Simulation summary

compound & space group & system & functional & closest platinum–phosphorus distance, charge state -1 [Å] & off-center distance of the Pt dopant, charge state -1 [Å] & closest platinum–phosphorus distance, charge state -2 [Å] & off-center distance of the Pt dopant, charge state -2 [Å] \\
\hline
InAl$_3$P$_4$ & P-43m & Pt atom occupying an In lattice site, an ordered alloy & DD-RSH-CAM & 2.36 & 0.17 & 2.36 & 0.01 \\